First-principles data

diamond cubic Si in Fd-3m, Sc on Si's site, net spin 0 μB at charge +1 and 1 μB at charge 0, in a metastable form at charge 0 / HISS (remark: it has rearranged away from the named sites; such barriers missed their lab check, and real ones can be far lower) / Marcus activation energy for electron capture by the defect in charge state +1: 1.91 eV / classical barrier to hole trapping by the defect in charge state 0, from configuration-coordinate curves: 0.58 eV / hole capture barrier from Marcus theory (initial charge state 0): 0.42 eV
monoclinic HfO2 in P21/c, Ag on Hf's site, net spin 1 μB at charge -2 and 0 μB at charge -3 / HISS (remark: the host also self-traps holes; such barriers missed their lab check, and real ones can be far lower) / hole capture barrier from Marcus theory (initial charge state -3): 0.96 eV